{"formula": "orthorhombic Mo1 Zn3", "sg": "Pmm2", "xc": "r2SCAN", "N(E) within ~0.2 eV of EF [states/eV per atom]": 0.342, "mean Fermi velocity ⟨vF⟩ [10⁵ m/s]": 4.383, "Drude ħω_p (rms average over x, y and z) [eV]": 3.792, "direction-averaged resistivity scaling figure of merit (ρ0λ) [10⁻¹⁶ Ω m²]": 17.95}
{"formula": "Co2Ni3Ag", "sg": "P4/mmm", "case": "-1.5% biaxial strain in the (001) plane", "xc": "LDA", "N(E) within ~0.2 eV of EF [states/eV per atom]": 1.008, "spin polarization P close to the Fermi level [%]": -71.44, "largest local spin magnetic moment μ_spin [μ_B]": 1.786}